amorphous InGaZnO$_{4}$ generated with a cooling rate of 270 K/ps, O atom (bonded to 1 In, 1 Ga and 2 Zn; 2.73 Å from the defect) at interstitial H (charge -1; as a hydroxyl; nearest metals Zn at 2.3 Å, In at 2.5 Å, In at 2.6 Å, In at 2.7 Å and In at 2.9 Å) by HSE06 on r²SCAN geometries (remark: such values missed their lab check; a learned potential made the glass; metals trap two of the electrons, and in HSE06 such forms are almost never as stable as charge +1) => C_Q (e²qQ/h) of ¹⁷O -4.39 MHz